Calculated properties

α-cristobalite SiO2(101) with 4.9 single silanols per nm², band of the O-H stretch of OH bonded to Si (one mode per cell) at the reacting site before the step B-O-H* + HfCl4 → B-O-HfCl3* + HCl (earlier: BCl3 binds at O-H and loses Cl as HCl, then H2O replaces the grafted group's Cl with OH, releasing HCl (twice)), 1.6 nm² cell
functional: DFT-PBEsol
remark: not checked against measurements; rough, from few k-points
in-plane IR intensity per cell (x + y): 180 km/mol